Computed values

An In atom (bonded to 5 O; 2.66 Å from the defect) at interstitial H (charge +1; as a hydroxyl; nearest metals Zn at 2.4 Å, In at 2.5 Å, In at 2.7 Å, In at 2.7 Å and Zn at 3.6 Å) in a-InGaZnO4 at a low density of 5.24 g/cm³ was studied in r2SCAN (remark: not checked against measurements; a learned potential made the glass; without the cell's charged background, about 0.2 eV higher per unit of positive charge; with the core hole its sign may differ), where its initial-state contribution to the In 1s binding energy shift from the average over In atoms in the defect-free film equals -0.08 eV and its initial-state In 1s core-level shift (CLS) from the same atom's binding energy in the pristine structure equals 0.13 eV.